Within PBEsol, K2Bi4S7 (C2/c) is found to have a volume of 28.2 Å³/atom.